r2SCAN predicts that Pt3Ni5(110) surface [P4/mmm] (d_slab = 7.5 Å) has a density of states N(E) averaged over approximately EF ± 0.2 eV of 1.044 states/eV per atom, a near-EF spin polarization of -57.36 % and a largest local magnetic moment (spin contribution) of 1.172 μ_B. PBEsol gives Pd2In(100) surface [Pnma] (d_slab = 11.3 Å) a density of states N(E) averaged over approximately EF ± 0.2 eV of 0.413 states/eV per atom.